DFT results

Calculations on tetragonal WSn₂ (space group I4/mcm) with PBEsol (remark: without LO-TO splitting) yield a highest-frequency Γ mode without LO–TO splitting of 197 cm-1.